Computed values

amorphous In-Ga-Zn-O (In:Ga:Zn = 5:1:6), O atom (bonded to 1 In, 1 Ga and 1 Zn at 1.84 to 2.15 Å), no defects, quench #1
functional: r²SCAN with semicore states
remark: such values missed their lab check; a learned potential made the glass
C_Q (e²qQ/h) of ¹⁷O: 5.17 MHz

Σ3 (551̄)/(117)[11̄0] asymmetric tilt grain boundary in fcc Au
functional: DFT-r2SCAN
remark: not checked against measurements
W_sep (to plain, relaxed crystal faces): 1.88 J m⁻²
bulk W_sep on the GB planes: 2.11 J m⁻²